First-principles data

| Compound | Symmetry | Method | Result |
|---|---|---|---|
| Ba2CuO3 | Immm | r2SCAN+rVV10 | mass density 6.37 g cm⁻³; decomposition energy ΔE_d (compound minus competing phases) -36 meV per atom; cohesion energy 5.11 eV per atom |
| monoclinic CoNi2Sn4 | C2/m, No. 12 | r2SCAN | E_form -0.07 eV per atom |